First-principles data

Formula  Symmetry  Theory  Average of the 10 shortest interatomic distances from the Mg site [angstrom]
BaMgBi2Sb2  Cm  PBE  3.405